orthorhombic Ba2MgAs2 (barium magnesium arsenide) (space group No. 36), Rb_Ba (7-fold site), 1 in every 12 substituted by r²SCAN+rVV10 → calculated widest gap near the Fermi level 1.268 eV, calculated gap between filled and empty levels 0.000 eV
tetragonal GaNbO4 (gallium niobium oxide) (space group No. 109), neutral Nb_Ga, 36-atom simulation cell by PBEsol → calculated widest gap near the Fermi level 1.700 eV, calculated gap between filled and empty levels 0.073 eV